Calculated properties

In-Ga-Zn oxide (amorphous, 5:1:6 metal atomic ratio), In atom (bonded to 6 O at 2.13 to 2.36 Å), defect-free quenched configuration #7
functional: r2SCAN meta-GGA
remark: such values missed their lab check, which had only other elements; a learned potential made the glass
¹¹⁵In NMR quadrupolar coupling parameter C_Q: 220 MHz
quadrupolar asymmetry parameter η_Q: 0.75